DFT results

polar orthorhombic (Pca21) Hf0.5Zr0.5O2 with uncompensated vacancies on 3.12% of the O sites ((111) film at +2% biaxial strain, one quasi-random Hf16Zr16O62 cell, uniform polarization reversal with oxygen crossing the cation planes, through Pbcm) was studied in DFT-r2SCAN (remark: not checked against measurements), where its polarization switching barrier equals 164.0 meV per formula unit, its end-point energy difference of the switching path (final minus initial) at fixed dopant arrangement equals -3.6 meV per formula unit and its Ps along c (ΔP/2) equals 70.8 μC cm⁻².
polar orthorhombic (Pca21) Hf0.5Zr0.5O2 with Mg on 3.12% of the cation sites and W on 3.12% of the cation sites (stress-free, one quasi-random Hf15Zr15MgWO64 cell, uniform polarization reversal through the tetragonal structure) was studied in DFT-r2SCAN (remark: not checked against measurements; the tetragonal structure is no minimum here, so the path may pass by others), where its polarization switching barrier equals 51.2 meV per formula unit, its end-point energy difference of the switching path (final minus initial) at fixed dopant arrangement equals -0.1 meV per formula unit and its Ps along c (ΔP/2) equals 50.7 μC cm⁻².